DFT results

At the r²SCAN + spin-orbit coupling level, mobile electrons in MoO3 (space group Pc) shows a Seebeck coefficient at 300 K and a carrier concentration of 1e+18 cm⁻³ of -572 uV/K, a Seebeck coefficient at 300 K and a carrier concentration of 1e+19 cm⁻³ of -374 uV/K, a Seebeck coefficient at 300 K and a carrier concentration of 1e+20 cm⁻³ of -177 uV/K and a Seebeck coefficient at 300 K and a carrier concentration of 1e+21 cm⁻³ of -28 uV/K. According to r²SCAN + spin-orbit coupling, p-type conduction in Cu2CdSiSeS3 (space group Cm) (remark: The undoped crystal's own electrons and holes change the coefficient by 10 μV/K or more up to 10¹⁸ per cm³ at 900 K, and the second set's often at heavier doping and lower temperature too. Those values hang on the gap, and on giving electrons and holes the same relaxation time. r2SCAN usually makes a gap too narrow. HSE06 gives these bands a gap of 2.08 eV) has a Seebeck coefficient at 300 K and a carrier concentration of 1e+18 cm⁻³ of 626 uV/K, a Seebeck coefficient at 300 K and a carrier concentration of 1e+19 cm⁻³ of 430 uV/K, a Seebeck coefficient at 300 K and a carrier concentration of 1e+20 cm⁻³ of 248 uV/K and a Seebeck coefficient at 300 K and a carrier concentration of 1e+21 cm⁻³ of 116 uV/K. According to r²SCAN + spin-orbit coupling, mobile electrons in LuAsSe (space group Pnma) (remark: The undoped crystal's own electrons and holes change the coefficient by 10 μV/K or more up to 10¹⁹ per cm³ at 300 K, up to 10²⁰ at 600 K and up to 10²⁰ at 900 K, and the second set's often at heavier doping and lower temperature too. Those values hang on the gap, and on giving electrons and holes the same relaxation time. r2SCAN usually makes a gap too narrow) has a Seebeck coefficient at 300 K and a carrier concentration of 1e+18 cm⁻³ of -60 uV/K, a Seebeck coefficient at 300 K and a carrier concentration of 1e+19 cm⁻³ of -185 uV/K, a Seebeck coefficient at 300 K and a carrier concentration of 1e+20 cm⁻³ of -131 uV/K and a Seebeck coefficient at 300 K and a carrier concentration of 1e+21 cm⁻³ of -25 uV/K. According to HSE06 + spin-orbit coupling, mobile electrons in Ge2S3 (space group Pnma) has a Seebeck coefficient at 300 K and a carrier concentration of 1e+18 cm⁻³ of -601 uV/K, a Seebeck coefficient at 300 K and a carrier concentration of 1e+19 cm⁻³ of -403 uV/K, a Seebeck coefficient at 300 K and a carrier concentration of 1e+20 cm⁻³ of -207 uV/K and a Seebeck coefficient at 300 K and a carrier concentration of 1e+21 cm⁻³ of -51 uV/K. According to HSE06 + spin-orbit coupling, mobile electrons in Ag5(PO4)Se (space group P4/nmm) has a Seebeck coefficient at 300 K and a carrier concentration of 1e+18 cm⁻³ of -346 uV/K, a Seebeck coefficient at 300 K and a carrier concentration of 1e+19 cm⁻³ of -163 uV/K and a Seebeck coefficient at 300 K and a carrier concentration of 1e+20 cm⁻³ of -48 uV/K. At the r²SCAN + spin-orbit coupling level, p-type conduction in Ba3Ga2Ge4O14 (space group P321) (remark: The holes are so heavy that they may hop rather than move in bands, which the calculation assumes) shows a Seebeck coefficient at 300 K and a carrier concentration of 1e+18 cm⁻³ of 744 uV/K, a Seebeck coefficient at 300 K and a carrier concentration of 1e+19 cm⁻³ of 546 uV/K, a Seebeck coefficient at 300 K and a carrier concentration of 1e+20 cm⁻³ of 349 uV/K and a Seebeck coefficient at 300 K and a carrier concentration of 1e+21 cm⁻³ of 162 uV/K. According to r²SCAN + spin-orbit coupling, electrons in Ta2O5 (space group Pmma) has a Seebeck coefficient at 300 K and a carrier concentration of 1e+18 cm⁻³ of -475 uV/K, a Seebeck coefficient at 300 K and a carrier concentration of 1e+19 cm⁻³ of -280 uV/K, a Seebeck coefficient at 300 K and a carrier concentration of 1e+20 cm⁻³ of -112 uV/K and a Seebeck coefficient at 300 K and a carrier concentration of 1e+21 cm⁻³ of -47 uV/K. At the r²SCAN + spin-orbit coupling level, electrons in CaNb2O4 (space group Pbcm) shows a Seebeck coefficient at 300 K and a carrier concentration of 1e+18 cm⁻³ of -616 uV/K, a Seebeck coefficient at 300 K and a carrier concentration of 1e+19 cm⁻³ of -419 uV/K, a Seebeck coefficient at 300 K and a carrier concentration of 1e+20 cm⁻³ of -233 uV/K and a Seebeck coefficient at 300 K and a carrier concentration of 1e+21 cm⁻³ of -79 uV/K. According to HSE06 + spin-orbit coupling, p-type conduction in BaGaGeH (space group P3m1) has a Seebeck coefficient at 300 K and a carrier concentration of 1e+18 cm⁻³ of 348 uV/K, a Seebeck coefficient at 300 K and a carrier concentration of 1e+19 cm⁻³ of 186 uV/K, a Seebeck coefficient at 300 K and a carrier concentration of 1e+20 cm⁻³ of 88 uV/K and a Seebeck coefficient at 300 K and a carrier concentration of 1e+21 cm⁻³ of 39 uV/K. At the HSE06 + spin-orbit coupling level, holes in SrZn2As2 (space group P-3m1) shows a Seebeck coefficient at 300 K and a carrier concentration of 1e+18 cm⁻³ of 348 uV/K, a Seebeck coefficient at 300 K and a carrier concentration of 1e+19 cm⁻³ of 184 uV/K and a Seebeck coefficient at 300 K and a carrier concentration of 1e+20 cm⁻³ of 77 uV/K. According to HSE06 + spin-orbit coupling, mobile electrons in W3Te2Se4 (space group P-6m2) has a Seebeck coefficient at 300 K and a carrier concentration of 1e+18 cm⁻³ of -510 uV/K, a Seebeck coefficient at 300 K and a carrier concentration of 1e+19 cm⁻³ of -313 uV/K, a Seebeck coefficient at 300 K and a carrier concentration of 1e+20 cm⁻³ of -127 uV/K and a Seebeck coefficient at 300 K and a carrier concentration of 1e+21 cm⁻³ of -41 uV/K. According to r²SCAN + spin-orbit coupling, holes in Sr3BiAs (space group Pmmn) (remark: The undoped crystal's own electrons and holes change the coefficient by 10 μV/K or more up to 10¹⁹ per cm³ at 900 K, and the second set's often at heavier doping and lower temperature too. Those values hang on the gap, and on giving electrons and holes the same relaxation time. r2SCAN usually makes a gap too narrow. HSE06 gives these bands a gap of 0.89 eV) has a Seebeck coefficient at 300 K and a carrier concentration of 1e+18 cm⁻³ of 471 uV/K, a Seebeck coefficient at 300 K and a carrier concentration of 1e+19 cm⁻³ of 276 uV/K, a Seebeck coefficient at 300 K and a carrier concentration of 1e+20 cm⁻³ of 103 uV/K and a Seebeck coefficient at 300 K and a carrier concentration of 1e+21 cm⁻³ of 55 uV/K. According to r²SCAN + spin-orbit coupling, mobile electrons in Tl2WO4 (space group P-3m1) has a Seebeck coefficient at 300 K and a carrier concentration of 1e+18 cm⁻³ of -665 uV/K, a Seebeck coefficient at 300 K and a carrier concentration of 1e+19 cm⁻³ of -467 uV/K, a Seebeck coefficient at 300 K and a carrier concentration of 1e+20 cm⁻³ of -270 uV/K and a Seebeck coefficient at 300 K and a carrier concentration of 1e+21 cm⁻³ of -84 uV/K. At the r²SCAN + spin-orbit coupling level, mobile electrons in antiperovskite Sm3AlC (remark: The undoped crystal's own electrons and holes change the coefficient by 10 μV/K or more up to 10²¹ per cm³ at 300 K, up to 10²¹ at 600 K and up to 10²¹ at 900 K, and the second set's often at heavier doping and lower temperature too. Those values, of which some even have their sign reversed, hang on the overlap, and on giving electrons and holes the same relaxation time. r2SCAN can close a real gap) shows a Seebeck coefficient at 300 K and a carrier concentration of 1e+18 cm⁻³ of 11 uV/K, a Seebeck coefficient at 300 K and a carrier concentration of 1e+19 cm⁻³ of 10 uV/K, a Seebeck coefficient at 300 K and a carrier concentration of 1e+20 cm⁻³ of -3 uV/K and a Seebeck coefficient at 300 K and a carrier concentration of 1e+21 cm⁻³ of -52 uV/K. According to HSE06 + spin-orbit coupling, p-type conduction in Hf2N2S (space group Immm) has a Seebeck coefficient at 300 K and a carrier concentration of 1e+18 cm⁻³ of 477 uV/K, a Seebeck coefficient at 300 K and a carrier concentration of 1e+19 cm⁻³ of 284 uV/K, a Seebeck coefficient at 300 K and a carrier concentration of 1e+20 cm⁻³ of 121 uV/K and a Seebeck coefficient at 300 K and a carrier concentration of 1e+21 cm⁻³ of 21 uV/K. According to HSE06 + spin-orbit coupling, electrons in η-TiNi3 (space group P63/mmc) has a Seebeck coefficient at 300 K and a carrier concentration of 1e+18 cm⁻³ of 11 uV/K, a Seebeck coefficient at 300 K and a carrier concentration of 1e+19 cm⁻³ of 11 uV/K, a Seebeck coefficient at 300 K and a carrier concentration of 1e+20 cm⁻³ of 11 uV/K and a Seebeck coefficient at 300 K and a carrier concentration of 1e+21 cm⁻³ of 6 uV/K. At the HSE06 + spin-orbit coupling level, p-type conduction in ε-HfH2 shows a Seebeck coefficient at 300 K and a carrier concentration of 1e+18 cm⁻³ of -5 uV/K, a Seebeck coefficient at 300 K and a carrier concentration of 1e+19 cm⁻³ of -5 uV/K, a Seebeck coefficient at 300 K and a carrier concentration of 1e+20 cm⁻³ of -5 uV/K and a Seebeck coefficient at 300 K and a carrier concentration of 1e+21 cm⁻³ of -4 uV/K. At the r²SCAN + spin-orbit coupling level, mobile electrons in rhombohedral BiAlO3 shows a Seebeck coefficient at 300 K and a carrier concentration of 1e+18 cm⁻³ of -498 uV/K, a Seebeck coefficient at 300 K and a carrier concentration of 1e+19 cm⁻³ of -302 uV/K, a Seebeck coefficient at 300 K and a carrier concentration of 1e+20 cm⁻³ of -124 uV/K and a Seebeck coefficient at 300 K and a carrier concentration of 1e+21 cm⁻³ of -31 uV/K. At the r²SCAN + spin-orbit coupling level, p-type conduction in Ga2TaSbO8 (space group Cmmm) shows a Seebeck coefficient at 300 K and a carrier concentration of 1e+18 cm⁻³ of 557 uV/K, a Seebeck coefficient at 300 K and a carrier concentration of 1e+19 cm⁻³ of 360 uV/K, a Seebeck coefficient at 300 K and a carrier concentration of 1e+20 cm⁻³ of 174 uV/K and a Seebeck coefficient at 300 K and a carrier concentration of 1e+21 cm⁻³ of 55 uV/K. At the r²SCAN + spin-orbit coupling level, p-type conduction in monoclinic AlNbO4 (space group C2/m) (remark: The holes are so heavy that they may hop rather than move in bands, which the calculation assumes) shows a Seebeck coefficient at 300 K and a carrier concentration of 1e+18 cm⁻³ of 775 uV/K, a Seebeck coefficient at 300 K and a carrier concentration of 1e+19 cm⁻³ of 577 uV/K, a Seebeck coefficient at 300 K and a carrier concentration of 1e+20 cm⁻³ of 380 uV/K and a Seebeck coefficient at 300 K and a carrier concentration of 1e+21 cm⁻³ of 193 uV/K. At the r²SCAN + spin-orbit coupling level, p-type conduction in Ba2SnOF6 (space group Cc) (remark: The holes are so heavy that they may hop rather than move in bands, which the calculation assumes) shows a Seebeck coefficient at 300 K and a carrier concentration of 1e+18 cm⁻³ of 720 uV/K, a Seebeck coefficient at 300 K and a carrier concentration of 1e+19 cm⁻³ of 521 uV/K, a Seebeck coefficient at 300 K and a carrier concentration of 1e+20 cm⁻³ of 324 uV/K and a Seebeck coefficient at 300 K and a carrier concentration of 1e+21 cm⁻³ of 133 uV/K. At the HSE06 + spin-orbit coupling level, p-type conduction in BeZnSn2As4 (space group I-4) shows a Seebeck coefficient at 300 K and a carrier concentration of 1e+18 cm⁻³ of 392 uV/K, a Seebeck coefficient at 300 K and a carrier concentration of 1e+19 cm⁻³ of 221 uV/K, a Seebeck coefficient at 300 K and a carrier concentration of 1e+20 cm⁻³ of 93 uV/K and a Seebeck coefficient at 300 K and a carrier concentration of 1e+21 cm⁻³ of 36 uV/K. According to HSE06 + spin-orbit coupling, p-type conduction in MgAl2SiN4 (space group I-42m) has a Seebeck coefficient at 300 K and a carrier concentration of 1e+18 cm⁻³ of 761 uV/K, a Seebeck coefficient at 300 K and a carrier concentration of 1e+19 cm⁻³ of 563 uV/K, a Seebeck coefficient at 300 K and a carrier concentration of 1e+20 cm⁻³ of 366 uV/K and a Seebeck coefficient at 300 K and a carrier concentration of 1e+21 cm⁻³ of 177 uV/K. According to r²SCAN + spin-orbit coupling, p-type conduction in SrPtGe (space group P2_13) (remark: The undoped crystal's own electrons and holes change the coefficient by 10 μV/K or more up to 10²¹ per cm³ at 300 K, up to 10²¹ at 600 K and up to 10²¹ at 900 K, and the second set's often at heavier doping and lower temperature too. Those values hang on the overlap, and on giving electrons and holes the same relaxation time. HSE06 gives these bands no gap) has a Seebeck coefficient at 300 K and a carrier concentration of 1e+18 cm⁻³ of 7 uV/K, a Seebeck coefficient at 300 K and a carrier concentration of 1e+19 cm⁻³ of 7 uV/K, a Seebeck coefficient at 300 K and a carrier concentration of 1e+20 cm⁻³ of 7 uV/K and a Seebeck coefficient at 300 K and a carrier concentration of 1e+21 cm⁻³ of 7 uV/K. At the r²SCAN + spin-orbit coupling level, mobile electrons in Cu2CrS4 (space group I-42m) (remark: The undoped crystal's own electrons and holes change the coefficient by 10 μV/K or more up to 10²⁰ per cm³ at 600 K and up to 10²⁰ at 900 K, and the second set's often at heavier doping and lower temperature too. Those values, of which some even have their sign reversed, hang on the gap, and on giving electrons and holes the same relaxation time. r2SCAN usually makes a gap too narrow. HSE06 gives these bands a gap of 1.15 eV) shows a Seebeck coefficient at 300 K and a carrier concentration of 1e+18 cm⁻³ of -583 uV/K, a Seebeck coefficient at 300 K and a carrier concentration of 1e+19 cm⁻³ of -397 uV/K, a Seebeck coefficient at 300 K and a carrier concentration of 1e+20 cm⁻³ of -218 uV/K and a Seebeck coefficient at 300 K and a carrier concentration of 1e+21 cm⁻³ of -116 uV/K. According to r²SCAN + spin-orbit coupling, p-type conduction in SrCuP (space group P6_3/mmc) (remark: The undoped crystal's own electrons and holes change the coefficient by 10 μV/K or more up to 10²⁰ per cm³ at 300 K, up to 10²⁰ at 600 K and up to 10²⁰ at 900 K, and the second set's often at heavier doping and lower temperature too. Those values hang on the overlap, and on giving electrons and holes the same relaxation time. r2SCAN can close a real gap. HSE06 gives these bands a gap of 0.35 eV) has a Seebeck coefficient at 300 K and a carrier concentration of 1e+18 cm⁻³ of 3 uV/K, a Seebeck coefficient at 300 K and a carrier concentration of 1e+19 cm⁻³ of 9 uV/K, a Seebeck coefficient at 300 K and a carrier concentration of 1e+20 cm⁻³ of 51 uV/K and a Seebeck coefficient at 300 K and a carrier concentration of 1e+21 cm⁻³ of 21 uV/K. According to r²SCAN + spin-orbit coupling, mobile electrons in ordered HgTe0.25Se0.25S0.5 (space group I-42m) (remark: The undoped crystal's own electrons and holes change the coefficient by 10 μV/K or more up to 10¹⁸ per cm³ at 300 K, up to 10¹⁹ at 600 K and up to 10¹⁹ at 900 K, and the second set's often at heavier doping and lower temperature too. Those values hang on the gap, and on giving electrons and holes the same relaxation time. r2SCAN usually makes a gap too narrow) has a Seebeck coefficient at 300 K and a carrier concentration of 1e+18 cm⁻³ of -74 uV/K, a Seebeck coefficient at 300 K and a carrier concentration of 1e+19 cm⁻³ of -72 uV/K and a Seebeck coefficient at 300 K and a carrier concentration of 1e+20 cm⁻³ of -23 uV/K. According to HSE06 + spin-orbit coupling, p-type conduction in C6H4AgN5 (space group P-1) has a Seebeck coefficient at 300 K and a carrier concentration of 1e+18 cm⁻³ of 688 uV/K, a Seebeck coefficient at 300 K and a carrier concentration of 1e+19 cm⁻³ of 490 uV/K, a Seebeck coefficient at 300 K and a carrier concentration of 1e+20 cm⁻³ of 293 uV/K and a Seebeck coefficient at 300 K and a carrier concentration of 1e+21 cm⁻³ of 112 uV/K. At the r²SCAN + spin-orbit coupling level, holes in SmNbO4 (space group C2/c) shows a Seebeck coefficient at 300 K and a carrier concentration of 1e+18 cm⁻³ of 632 uV/K, a Seebeck coefficient at 300 K and a carrier concentration of 1e+19 cm⁻³ of 435 uV/K, a Seebeck coefficient at 300 K and a carrier concentration of 1e+20 cm⁻³ of 248 uV/K and a Seebeck coefficient at 300 K and a carrier concentration of 1e+21 cm⁻³ of 109 uV/K. At the HSE06 + spin-orbit coupling level, p-type conduction in half-Heusler MgAgSb shows a Seebeck coefficient at 300 K and a carrier concentration of 1e+18 cm⁻³ of -1 uV/K, a Seebeck coefficient at 300 K and a carrier concentration of 1e+19 cm⁻³ of -1 uV/K, a Seebeck coefficient at 300 K and a carrier concentration of 1e+20 cm⁻³ of 0 uV/K and a Seebeck coefficient at 300 K and a carrier concentration of 1e+21 cm⁻³ of 6 uV/K. According to r²SCAN + spin-orbit coupling, mobile electrons in Sr2(CN2)F2 (space group P-3m1) has a Seebeck coefficient at 300 K and a carrier concentration of 1e+18 cm⁻³ of -433 uV/K, a Seebeck coefficient at 300 K and a carrier concentration of 1e+19 cm⁻³ of -240 uV/K, a Seebeck coefficient at 300 K and a carrier concentration of 1e+20 cm⁻³ of -84 uV/K and a Seebeck coefficient at 300 K and a carrier concentration of 1e+21 cm⁻³ of -20 uV/K. At the r²SCAN + spin-orbit coupling level, mobile electrons in K2CdPb (space group Cmcm) (remark: The undoped crystal's own electrons and holes change the coefficient by 10 μV/K or more up to 10¹⁸ per cm³ at 300 K, up to 10¹⁹ at 600 K and up to 10²⁰ at 900 K, and the second set's often at heavier doping and lower temperature too. Those values hang on the gap, and on giving electrons and holes the same relaxation time. r2SCAN usually makes a gap too narrow. HSE06 gives these bands a gap of 0.36 eV) shows a Seebeck coefficient at 300 K and a carrier concentration of 1e+18 cm⁻³ of -333 uV/K, a Seebeck coefficient at 300 K and a carrier concentration of 1e+19 cm⁻³ of -294 uV/K, a Seebeck coefficient at 300 K and a carrier concentration of 1e+20 cm⁻³ of -124 uV/K and a Seebeck coefficient at 300 K and a carrier concentration of 1e+21 cm⁻³ of -38 uV/K.